Computed values

tungsten carbide (WC) (P-6m2), Au interstitial migration / r²SCAN / QTAIM (Bader) net atomic charge of Au at the saddle point -0.59 e / m_Au at the TS 0 Bohr magnetons / relaxation volume at the saddle point 23.5 Å3 / shortest Au–C separation in the transition-state geometry 2.07 Å / shortest Au–W separation in the transition-state geometry 2.32 Å
gas-phase reaction Hf(MeCp)2(CH3)2 + SiF(OH)(OSiH3)2 → Hf(OSiF(OSiH3)2)(MeCp)2(CH3) + CH4, second reactant: a molecular model of a silanol beside a fluoride; surface modeled: silica / ωB97X-D3(BJ) / S(TS) − S(separated reactants) at 298 K and 1 bar on the singlet spin surface -232.0 J/(mol K) / zero-point energy correction to the activation enthalpy from separated reactants (singlet pathway) 5.7 kJ/mol
solid C14H29BN2 (SMILES C#CB(N(C(C)C)C(C)C)N(C(C)C)C(C)C), crystal type: molecular, space group: Pbca, formula units per cell: 8 / rev-vdW-DF2 (remark: this method missed its lab check on differences between like compounds; this functional's sublimation energies depend on the pseudopotentials) / sublimation energy at 0 K without ZPE 103.4 kJ/mol / enthalpy of sublimation at 298 K, estimated as the static sublimation energy minus 2RT 98.4 kJ/mol / energy required to separate the crystal into isolated molecules frozen at their crystal geometry 106.8 kJ/mol / molecular relaxation energy (gas-phase minimum minus isolated molecule at its crystal geometry) -3.4 kJ/mol
short-circuited TiN(111)/Al$_{0.67}$Sc$_{0.33}$N(0001)/TiN(111) capacitor with a wurtzite film and Ti-terminated electrodes, 8 cation planes thick, ordered alloy with zigzag chains of the rarer cation, rock-salt TiN strained to fit the film, single domain, with 1/3 F added for each outermost cation at its top interface, polarized away from the top interface, at the interface that the polarization points away from / r²SCAN+rVV10 (remark: not checked against measurements; the electrode is strained by up to 5.6%; an interface reacted; the film reconstructed here) / largest outward offset of the film's N from its terminal cation layer 1.24 Å
a-InGaO (In:Ga = 1:1), O atom (bonded to 1 In and 2 Ga at 1.78 to 2.14 Å), pristine, quenched model 8 / r²SCAN (remark: such values missed their lab check; a learned potential made the glass) / ¹⁷O NMR quadrupolar coupling parameter C_Q 5.97 MHz / asymmetry η$_Q$ of the quadrupole coupling tensor 0.62
TiSi2 (Cmcm), Rh migration by the vacancy mechanism, on Si's site, paired with a vacancy of Si, axes a < c < b / optB86b-vdW on r²SCAN geometries (remark: not checked against measurements; activation energies built on it missed their lab check) / activation energy for migration within the (010) plane 1.06 eV / upper bound on the 3D migration barrier 2.40 eV / E$_{saddle}$,max (solute hops) − E$_{min}$ (solute–vacancy pair) 1.06 eV
otherwise Cl-covered Ge(001)-2×1, reaction F* + H* → HF(g) (recombinative desorption) at the two atoms of one dimer (Ge-F and Ge-H), 2.56 nm² cell / transition-state theory on HSE06-D3(BJ)//r²SCAN+rVV10 (remark: r2SCAN+rVV10 missed its lab check on barriers) / log10 of the rate constant in s⁻¹ at 300 °C -1.9 / log10 of the rate constant in s⁻¹ at 400 °C 0.4 / log10 of the rate constant in s⁻¹ at 500 °C 2.0
dissociation of MoO(acac)* into Mo(acac)* and O* on Mo(321), acac: acetylacetonate / rev-vdW-DF2 / Mo-O bond length in the transition state (breaking bond) 3.26 Å / modulus of the imaginary harmonic frequency of the transition structure on a rigid slab 171 1/cm / total net Bader charge of the adsorbed species in the TS geometry -2.46 e / ZPE correction to the forward barrier -0.02 eV
the reaction N2H4* → NH2NH* + H* on Ir(111) precovered with 1.9 acac per nm², 1.61 nm² cell, acac: acetylacetonate / rev-vdW-DF2 (remark: this method missed its lab check on clean surfaces' barriers; the clean surface's cell may differ in width) / E$_{TS}$(covered) − E$_{TS}$(clean), both relative to the gas phase 0.11 eV
Zr at the coincidence interface of Ru(0001) with N-terminated TiN(111), one solute atom per 1.01 nm², matched at 16:13 surface cells, rotated by 13.9°, TiN strained by 0.3% and 0.3% / GGA-PBEsol (remark: the same calculation in r2SCAN missed its lab check; an idealized interface, with no sites tried inside the TiN) / Rice-Wang strengthening energy per solute atom (positive = strengthening, negative = embrittling), solute remaining on the TiN surface -1.45 eV
zirconium carbide (ZrC) (Fm-3m), Sc diffusion via vacancies, occupying the Zr lattice site, associated with a missing Zr atom / RPBE on r²SCAN geometries (remark: not checked against measurements; a lower path may be missing; activation energies built on it missed their lab check) / E$_m$ (3D) 5.28 eV / E$_{saddle}$,max (solute hops) − E$_{min}$ (solute–vacancy pair) 4.08 eV
fluorinated bixbyite Y$_2$O$_3$(111) surface (3.1 bridging F/nm²), O atom (in ClMoO2; bonded to Mo) of reacted MoO2Cl2 (split into ClMoO2 (on O and Y) and Cl (on Y)), surface concentration Γ = 0.52 nm⁻² / r²SCAN ΔSCF on r²SCAN+rVV10 geometries (remark: not checked against measurements; other products may be lower) / O 1s BE shift, initial-state part (reference: O bonded to Mo in gas-phase MoO$_2$Cl$_2$) -0.89 eV
scission by HF(aq) with HCl(aq) of the Si–N bond in the Si(NH$_2$)$_2$(OH)-NH$_2$ cluster model of SiN_x, 3 extra explicit H2O, [preassociated etchant] = 1 M, associative mechanism / ωB97M-V/C-PCM//B3LYP-D4 (remark: this method missed its lab check; the change with temperature is unreliable; ωB97M-V's Si-N barriers are far below those from measured etch rates) / log₁₀(k$_{TST}$/s⁻¹) per bond (80 °C, [preassociated etchant] = 1 M) 9.1
chlorine transfer to the surface (SiH$_3$Cl* → SiH$_3$* + Cl*) on Si-terminated NiSi$_2$(111) with an initial Si adatom density of 15.6 nm⁻², supercell area of 1.15 nm² / rev-vdW-DF2 / Si-Cl bond length in the transition state (breaking bond) 2.33 Å / modulus of the imaginary harmonic frequency of the transition structure on a rigid slab 236 1/cm / total net Bader charge of the adsorbed species in the TS geometry -0.25 e / ZPE correction to the forward barrier -0.04 eV
near-interfacial O_i defect in an a-HfO$_2$/a-In$_3$GaZn$_2$O$_8$ stack, in amorphous HfO$_2$, 5.9 Å away from interface 1, relaxed coordination 2 × Hf + 1 × O in charge state +2 and 3 × Hf in charge state -2 / HSE (remark: one site in one model; includes a wider rearrangement of the stack; the defect moves or rebonds away from this site; not converged with the cell's size; its depth differs with its charge; this method missed its lab check) / (0/-2) charge transition level above the VBM of amorphous In$_3$GaZn$_2$O$_8$ 1.47 eV / E$_c$ − E(0/-2), amorphous In$_3$GaZn$_2$O$_8$ 0.79 eV
BN (F-43m), Be on B's site next to a vacancy of N, charge +1, spin 1/2, about C3v symmetry, nucleus: B with 4 N at 1.55 to 1.57 Å, 2.57 Å from the atom with the most spin, mean of 3 alike, the higher in isotropic coupling's size of 2 such / PBEsol on HSE06 geometries / a$_{iso}$(¹¹B) 3.22 MHz / axial part b of the boron-11 hyperfine tensor (where A∥ = a + 2b) 0.68 MHz / integrated spin magnetization in the atom's Voronoi volume 0.004 electrons